Computed values

TaPt [P4/nmm, no. 129], (100) plane strained biaxially by +3%, remaining dimensions unchanged
functional: hybrid DFT (HSE06)
D(E) averaged from about 0.2 eV below to about 0.2 eV above EF: 0.332 states/eV per atom
average vF: 7.343 10⁵ m/s
strain energy Es: 46.15 meV/atom
⟨σ∥⟩ (tension positive): 13.79 GPa

NiAs-type AlAs [P63/mmc], +2% uniaxial strain along [0001]
functional: DFT (r2SCAN)
D(E) averaged from about 0.2 eV below to about 0.2 eV above EF: 0.194 states/eV per atom
average vF: 6.219 10⁵ m/s
σ (uniaxial, tension positive): 2.221 GPa

Sc2HfRu2 [P-3m1]
functional: N12-SX
D(E) averaged from about 0.2 eV below to about 0.2 eV above EF: 0.488 states/eV per atom

BaSrF2 [R-3m, no. 166], (0001) biaxial strain, ε = +1.5%
functional: optB86b-vdW
D(E) averaged from about 0.2 eV below to about 0.2 eV above EF: 0.273 states/eV per atom
strain energy Es: 2.325 meV/atom
⟨σ∥⟩ (tension positive): 0.988 GPa